Calculated properties

Co (space group Fm-3m), free-standing 1.2 nm thick (111) film, 6 atomic layers
functional: PBEsol
optimized spacing between layers 1 and 2, counted from the top surface: 1.935 angstrom
optimized spacing between layers 2 and 3, counted from the top surface: 2.044 angstrom
optimized spacing between layers 3 and 4, counted from the top surface: 1.973 angstrom

molybdenum phosphide (MoP) (space group P$\bar{6}$m2, #187), free-standing (10$\bar{1}$0) slab, 0.84 nm thick,, non-symmetric slab, 6 layers of atoms, phosphorus-terminated upper face decorated with ordered nitrogen adatoms at an areal density of 9.7 nm⁻²
functional: r2SCAN
remark: the adsorbed layer is unstable against desorbing as molecules
optimized spacing between layers 1 and 2, counted from the top surface: 1.013 angstrom
optimized spacing between layers 2 and 3, counted from the top surface: 1.879 angstrom
optimized spacing between layers 3 and 4, counted from the top surface: 0.979 angstrom

cobalt aluminide (CoAl) (space group Pm$\bar{3}$m, #221), free-standing (110) slab, 2.4 nm thick,, 12 ML thick
functional: PBEsol
optimized spacing between layers 1 and 2, counted from the top surface: 2.012 angstrom
optimized spacing between layers 2 and 3, counted from the top surface: 1.991 angstrom
optimized spacing between layers 3 and 4, counted from the top surface: 1.996 angstrom

IrAl (space group Pm-3m), free-standing 0.78 nm thick (111) film, 9 atomic layers, both faces Al-terminated
functional: r2SCAN
optimized spacing between layers 1 and 2, counted from the top surface: 0.829 angstrom
optimized spacing between layers 2 and 3, counted from the top surface: 0.633 angstrom
optimized spacing between layers 3 and 4, counted from the top surface: 1.097 angstrom